Computed values

r²SCAN+rVV10 run on (113)-oriented Mo₃TeS₅ surface (Cmc2₁) (remark: may be polar) finished: surface energy per unit area = 1.13 J/m²
r2SCAN run on (221)-oriented pyrite-type silica surface (Pa-3) finished: surface energy per unit area = 0.65 J/m² [measured: SiO2 (phase not stated): mean surface energy 0.2577 J/m² (powder, filler surface in air, sum of dispersion and polar components, gravimetric wetting measurement)]